{"formula": "Al2SiO5", "sg": "C2/c", "xc": "GGA-PBEsol", "relative total energy (P-1 phase taken as zero) [meV/atom]": 54.03}